| Crystal | Space group | System | Functional | Surface energy [J/m²] |
|---|---|---|---|---|
| CaPdIn₄(150) surface | #63 | - | r2SCAN+rVV10 | 0.95 |
| Au₂Ga₂Te₃Se(101̄) surface | #5 | - | r2SCAN | 0.20 |
| Zr6MnBi2 | P-62m | (21-30) surface | r2SCAN+rVV10 | 1.55 |
| La₃B₂N₄(121) surface | #71 | - | r2SCAN | 1.10 |
| Fe₂Pt₃Al(010) surface | #65 | - | r2SCAN | 1.98 |
| PrAu₂In₄(101) surface | #62 | - | r2SCAN | 0.86 |
| Na6SnBr8 | Fm-3m | (100) surface | r2SCAN | 0.15 |
| BeP₂ (beryllium diphosphide) | #15 | (110) surface | r2SCAN+rVV10 | 1.28 |
| Hf2CuGe4 | Cmcm | (101) surface | LDA | 1.76 |
| Mg₂Nb₂O₇(010) surface | #12 | - | r2SCAN | 0.78 |
| Ag₂CdZn₃Ga₂S₈(110) surface | #81 | - | r2SCAN+rVV10 | 0.63 |
| ZrMn₆Ga₂Sn₄(101̄0) surface | #191 | - | r2SCAN | 1.03 |
| HgWN2 | P63/mmc | (0001) surface | r2SCAN | 0.22 |
| UNbC₂(101̄4) surface | #166 | - | r2SCAN | 1.64 |
| Sc3BO6 | Cmc21 | (221) surface | r2SCAN+rVV10 | 1.45 |
| Nb₂VC₃(201) surface | #12 | - | r2SCAN | 1.73 |